Calculated properties

| Formula | Space group | Case | Functional | Remark | Result |
|---|---|---|---|---|---|
| amorphous InGaZnO_x (In/Ga/Zn molar ratio 1/3/6) | - | O atom (bonded to 1 In, 1 Ga and 2 Zn; 3.32 Å from the defect) at an O vacancy holding two H (charge 0; as two H on metals; the missing O was bonded to 4 Zn; nearest metals Zn at 1.8 Å, Zn at 2.1 Å, Zn at 2.4 Å, Zn at 2.8 Å and Ga at 3.4 Å) | r2SCAN meta-GGA | not checked against measurements; a learned potential made the glass; with the core hole its sign may differ | O 1s BE shift (initial state only) vs. mean O BE of the defect-free film 0.27 eV; initial-state contribution to the O 1s binding energy shift, referenced to the same atom with no defect present -0.03 eV |
| B2H6 adsorbed on hydroxylated bixbyite In2O3(111), with 3.4 bridging OH per nm² | - | coverage 0.56 per nm², intact | HSE06-D3//r²SCAN+rVV10 | not checked against measurements; at best metastable, as a reacted form is lower in r2SCAN+rVV10 | adsorbate binding energy Eb (more negative = stronger binding) -0.50 eV |
| cubic Al3InP4 | P-43m | strontium incorporated on the indium sublattice, an ordered alloy | r2SCAN meta-GGA | - | nearest-neighbour Sr–P distance, charge state +2 2.91 Å; off-center distance of the Sr dopant, charge state +2 0.79 Å; nearest-neighbour Sr–P distance, charge state 0 2.78 Å; off-center distance of the Sr dopant, charge state 0 0.34 Å; nearest-neighbour Sr–P distance, charge state -1 2.79 Å; off-center distance of the Sr dopant, charge state -1 0.05 Å |
| alpha-cristobalite SiO2 (101) surface carrying 4.9 × 10¹⁴ single silanols/cm² | - | band of the bend of OH bonded to Si (one mode per cell) at the reacting site after the step O-HfCl3* + H2O → O-HfCl2(OH)* + HCl (earlier: HfCl4 binds at O-H and loses Cl as HCl), 1.6 nm² cell | r²SCAN+rVV10 | not checked against measurements; the product may have lower forms | per-cell infrared absorption intensity for light polarized normal to the surface 82 km/mol |
| wurtzite ZnO | P6_3mc | nitrogen–lithium complex (N_O–Li_i), charge 0, Cs symmetry | HSE06 at r²SCAN's lattice | - | mean N–Zn distance (defect N to 4 Zn neighbours) 1.945 Å; mean Li–O distance (defect Li to 2 O neighbours) 1.903 Å |
| B3 AlAs | - | silicon–silicon complex (Si_Al–Si_Al), in its lowest form at each charge | r2SCAN meta-GGA | the pair may not be bound; not checked against measurements | trap level Et − Ev (0/+2) 1.47 eV; linear pressure coefficient of ε(+2/0) − E_VBM 6 meV/GPa; pressure coefficient of the (+2/0) transition level relative to the conduction band, as depth below the CBM -25 meV/GPa |
| periclase (MgO) | - | sodium–titanium complex (Na_Mg–Ti_Mg), charge 0, spin 1/2, about Cs symmetry, nucleus: O with 1 Ti at 2.07 Å and 5 Mg at 2.12 to 2.18 Å, 2.07 Å from the atom with the most spin | HSE06 hybrid DFT | - | isotropic part of the ¹⁷O hyperfine tensor 1.65 MHz; uniaxial hyperfine constant b of the oxygen-17 nucleus (A∥ = a + 2b) 0.37 MHz; nuclear quadrupole coupling constant of ¹⁷O -0.43 MHz; quadrupole asymmetry parameter 0.65; ∫(ρ↑ − ρ↓) dV over the atom's Voronoi cell -0.001 electrons; spin-up minus spin-down p occupation in the atom's PAW sphere -0.006 electrons |
| ZrHfO4 | Pc | fluorine–silicon complex (F_O–Si_Hf), polar orthorhombic phase, Hf and Zr in alternate (001) planes, charge +1, at a 3-fold site of O, C1 symmetry, local vibrational mode: the highest of 3 | PBEsol at r²SCAN's lattice | its lab check passed, but had no case like this | wave number within the harmonic approximation 950 cm⁻¹ |
| O vacancy capturing one H in amorphous In-Si-O (In:Si = 14:1) | - | charge -1, with H bonded to In at 1.88 Å, In at 1.97 Å, and 2.61 Å from the nearest O | r2SCAN meta-GGA | a learned potential made the glass; this method's wavenumbers just missed their lab check | highest harmonic vibrational frequency of H 1496 cm⁻¹; q_Bader(H) -0.48 e |
| thermal ALD of W on W(110) from WOCl4, then N2H4 | - | doses: 10 Pa for 2 s then 100 Pa for 10 s, with 5 s purges | a mean-field microkinetic model on r²SCAN+rVV10//rev-vdW-DF2 (worse than guessing on published processes) | this model missed its lab check; saturation is unsure, as dense layers rebuild the surface; no growth of W, with solid W2N favoured; that may be false, as this functional puts deposition too far uphill | net W growth per cycle at 100 °C 0.00 atoms/nm²; net W growth per cycle at 300 °C 0.00 atoms/nm² |
| N2H4* → NH2NH* + H* on Mo(321) precovered with 10.8 F/nm² | - | cell cross-section 1.11 nm^2 | harmonic transition-state theory on rev-vdW-DF2 | this method missed its lab check on clean surfaces' barriers; the layer rearranges into a higher form than its reference, and a lower one may exist | log10 of the forward rate coefficient in s⁻¹ at 200 °C 5.2; log10 of the forward rate coefficient in s⁻¹ at 300 °C 6.4; log10 of the forward rate coefficient in s⁻¹ at 400 °C 7.3 |
| AlAs (F-43m) with a substitutional zinc concentration of 1.4×10²¹ cm⁻³ (6.25% of the aluminum sublattice) | - | periodic array of neutral dopants, at the undoped r2SCAN lattice, no spin-orbit coupling | LAK on r²SCAN geometries | not checked against measurements | number of mobile holes per impurity atom 1 |
| bare Pd(111) | - | surface Pd atom (bonded to H and 9 Pd, and to Si of the adsorbate; 0.1 Å above the adsorbate-free surface's top heavy atom) beside reacted SiH(NMe2)3 (split into C6H18N3Si (on Pd) and H (on Pd)), coverage 0.95 per nm² | r²SCAN on r²SCAN+rVV10 geometries | other products may be lower | ground-state QTAIM charge of Pd -0.32 e; final-state partial charge on Pd from Bader analysis, including the charge of the core hole -0.04 e |
| Ta2C | P-3m1 | O migration by the interstitial mechanism, at the highest saddle for diffusion in three dimensions, O next to 6 Ta, host C displaced off the lattice sites | r2SCAN meta-GGA | - | net Bader charge of oxygen -1.41 e; QTAIM atomic basin volume of O 9.4 Å3 |
| CdF2(111) | - | reaction Cd* + 2 F* + 2 CH3OH(g) → Cd vacancy + Cd(OCH3)2(g) + 2 HF(g) at a top Cd atom (originally bonded to 7 F), 1.50 nm² cell | HSE06-D3(BJ)//r²SCAN+rVV10 | r2SCAN+rVV10 missed its lab check on which materials etch | net reaction energy per atom removed 5.03 eV |
| clean (110) face of InAs | - | reaction Bi(CH3)3(g) → Bi(CH3)2* + CH3* (dissociative adsorption; Bi(CH3)2 goes to the As atom and CH3 to the In atom) at two bonded surface atoms (bare In and bare As), 1.57 nm² cell | r²SCAN+rVV10 | not checked against measurements | pre-reaction adsorption energy, negative when bound -0.84 eV; energy change on going from the separated reactants to the product -1.22 eV |
| conversion of adsorbed (CH3)2NNH2 to adsorbed CH3N(CH2)NH2 plus adsorbed hydrogen on Rh(111) covered beforehand by 1.3 hfac per nm² | - | 1.57 nm² cell, hfac: hexafluoroacetylacetonate | RPBE//rev-vdW-DF2 | any barrier to entering the layer is left out | ETS relative to the gas-phase reactant 0.16 eV |
| Ru(0001), with a quarter layer of O in hcp hollows (2×2) | - | band of the C-C stretch of CH bonded to two C and Pt (mixed with the bend of CH bonded to two C and Pt; the 2nd highest in wavenumber of 4 such; one mode per cell) at the reacting site after the step Pt(MeCp)Me3 → C9H15Pt* + H* (Pt(MeCp)Me3 dissociates at a C-H bond of the ring's methyl), 1.0 nm² cell | DFT (PBEsol) | the product may have lower forms | mean internuclear distance r of the bonds taking part in the stretch 1.426 Å |
| elementary reaction Ta(NH)I3* + H* → Ta(NH)I2* + HI* on ε-TaN(10-11) with N termination | - | - | harmonic transition-state theory on r²SCAN+rVV10//rev-vdW-DF2 | the same calculation in rev-vdW-DF2 missed its lab check on barriers; a pose with a barely broken bond is lower; the barrier may be far too high, as the path may not begin at the reactant's lowest pose | log10 of the forward rate constant in s⁻¹ at 200 °C, per site at unit coverages -13.6; log10 of the forward rate constant in s⁻¹ at 300 °C, per site at unit coverages -8.9; log10 of the forward rate constant in s⁻¹ at 400 °C, per site at unit coverages -5.6 |
| amorphous In-Ga mixed oxide with a molar In-to-Ga ratio of 1:2 | - | O atom (bonded to 2 In and 1 Ga; 3.76 Å from the defect) (the higher in coupling of 2 such) at interstitial H (charge +1; as a hydroxyl; nearest metals Ga at 2.2 Å, Ga at 2.4 Å, Ga at 2.5 Å, In at 2.9 Å and Ga at 3.3 Å) | r2SCAN meta-GGA | such values missed their lab check; a learned potential made the glass | C_Q (e²qQ/h) of ¹⁷O 5.95 MHz; η (EFG) 0.38 |
| tetragonal TaTiN2 | I4_1/amd | one O atom captured by the Ta monovacancy, O next to 1 Ti and 2 Ta and 3 N, one Ti atom moved from its own site to a site of Ta | PBEsol on rescaled r²SCAN geometries | not checked against measurements; the real crystal is probably full of vacancies, unlike this ideal one; the lone vacancy reconstructs, with one Ti atom moved from its own site to a site of Ta | binding energy Eb between the vacancy and the O interstitial (zero-point vibrations omitted, positive if binding is favourable) 1.29 eV; trapping energy of interstitial oxygen at the vacancy (positive if trapping is favourable, including r2SCAN zero-point energy) 1.30 eV |
| cyclo[CH2CH2CH2CH2CH2CH2] adsorbate on the Si/Ti-terminated (131) surface of C54-phase TiSi2 (axis setting a < b < c) | - | - | detailed balance with unit sticking on optB88-vdW//rev-vdW-DF2 | the same calculation in rev-vdW-DF2 missed its lab check on binding energies | desorption rate constant at 200 °C, log10(k/s⁻¹) 6.9; desorption rate constant at 300 °C, log10(k/s⁻¹) 8.4; desorption rate constant at 400 °C, log10(k/s⁻¹) 9.4 |
| the reaction SiBr3Cl* → SiBr3* + Cl* on Si-terminated hexagonal MoSi2(10-11) | - | - | optB88-vdW//rev-vdW-DF2 | the same calculation in rev-vdW-DF2 missed its lab check; the surface itself rearranges | activation energy from the adsorbed reactant 0.84 eV; ETS relative to the gas-phase reactant 0.19 eV |
| gas-phase reaction Sn(CH3)3Cl + HCl → Sn(CH3)2Cl2 + CH4 | - | - | ωB97M-V//ωB97X-D3(BJ) | this method missed its lab check on activation energies | enthalpy barrier at 298 K with respect to the free reactants on the singlet potential energy surface 82.5 kJ mol⁻¹ |